At the r2SCAN+rVV10 level, MoH₂F₈ (space group P1) (temperature: 150, phases: crystal) shows a mean atomic volume of the crystalline phase from first-principles MD at 150 K of 12.70 Å3/atom.
According to r2SCAN+U, Ti₂YCaO₆ (space group P2₁) has a calculated minimum direct energy gap of 0.89 eV.
According to r2SCAN+rVV10, MoNbCo₂S₆ (space group P3m1) (remark: the magnetic order is undecided) has a max. atomic moment of 2.20 μB, a magnetic polarization J of 0.07 T and a magnetic energy difference ΔE = E_other − EFM (lowest-energy other order) of -30 meV per magnetic atom.
According to r²SCAN, Pt₄Zr₃Th (space group Cm) has a calculated density of 13.05 g/cm^3, an energy above the lowest-energy combination of other phases of 38 meV/atom, an energy of cohesion of 6.91 eV atom⁻¹ and a DOS(EF) of 0.51 per eV per atom.
At the rev-vdW-DF2 level, 2H-MoS2 (space group P63/mmc) shows a formation enthalpy of -0.96 eV atom⁻¹. Experiment gives MoS2 (P63/mmc) a formation enthalpy of -275.7 kJ/mol, or -0.9525 eV/atom (hexagonal, 298 K).
According to a test of r2SCAN's magnetic order (no splitting calculated), RuNa₂F₆ (space group P4₂/mnm) has a HSE06 mean altermagnetic band splitting of 0.000 eV.
At the r²SCAN level, Zr3Cu5 (space group P21) (remark: the magnetic order is undecided) shows a total magnetic moment per atom of 0.04 μ_B/atom.
According to r2SCAN+DMFT at 600 K with a fixed double counting, D019 Co₃Ti (space group P6₃/mmc) (double counting: fixed, bands: r2scan, kelvin: 600) has a magnetic-ion character at the poorer band edge in DMFT, set to 0 if gapless or if a wide band determines the gap of 0.00 %.
At the r²SCAN level, chalcopyrite copper iron sulfide (100) shows a vacuum work function of 6.02 eV.
According to r2SCAN+rVV10, HfGa₂ZnS₆ (space group P1) has a calculated density of 4.57 g/cm^3, an energy above the lowest-energy combination of other phases of 24 meV/atom and an energy of cohesion of 4.43 eV atom⁻¹.
At the r2SCAN+rVV10 level, HfBaSe₃ (space group Pnma) shows a total magnetic moment per atom of 0.00 μ_B/atom.
According to r2SCAN+U+rVV10, MnWO₇Se (space group P2₁/c) (remark: the magnetic order is undecided) has a total magnetic moment per atom of 0.30 μ_B/atom.
At the r²SCAN level, AlGe5 (space group Imm2) shows a calculated density of 4.65 g/cm^3, an energy above the lowest-energy combination of other phases of 68 meV/atom, an energy of cohesion of 3.76 eV atom⁻¹ and a DOS(EF) of 0.26 per eV per atom.
According to r2SCAN+U, AlNiK₂O₄ (space group I-4) has a formation enthalpy of -2.00 eV atom⁻¹.
At the r²SCAN level, Li₅N (space group P6/mmm) shows a volume per atom of 17.4 Å3/atom.
According to optB86b-vdW, Cu₂GeSb₂S₆ (space group P-42c) has a volume per atom of 23.8 Å3/atom.
According to HSE06, HfSrS₄ (space group P2₁) has a calculated minimum direct energy gap of 2.31 eV.
According to r2SCAN+rVV10, AsF5 (space group P63/mmc) has a calculated density of 3.43 g/cm^3, an energy above the lowest-energy combination of other phases of -334 meV/atom and an energy of cohesion of 3.50 eV atom⁻¹.
According to r²SCAN, Sn₂Sc (space group I4₁/amd) has a calculated density of 6.64 g/cm^3, an energy above the lowest-energy combination of other phases of -10 meV/atom, an energy of cohesion of 3.99 eV atom⁻¹ and a DOS(EF) of 0.47 per eV per atom.
According to r²SCAN, Ru₂ZnO₅ (space group P6₃/mmc) has a calculated density of 6.08 g/cm^3, an energy above the lowest-energy combination of other phases of 283 meV/atom, an energy of cohesion of 4.55 eV atom⁻¹ and a DOS(EF) of 0.55 per eV per atom.
At the HSE06 level, Fr₂Te (space group Pnma) shows a calculated band gap Eg of 2.08 eV.
According to r2SCAN+U+rVV10, HfFeNiO₅ (space group P2₁/c) has a volume per atom of 10.2 Å3/atom.
At the r²SCAN level, TaAcO₄ (space group C2/c) shows a calculated band gap Eg of 4.85 eV.
According to r2SCAN+U, ε-titanium monoxide has a max. atomic moment of 0.56 μB, a magnetic polarization J of 0.00 T, an absolute spin polarisation at the Fermi level of 0.00 % and a magnetic energy difference ΔE = E_other − EFM (lowest-energy other order) of -22.9 meV per magnetic atom.